First-principles data

[optB88-vdW] CaMgSn2 (space group P4/mmm): volume = 26 A^3/atom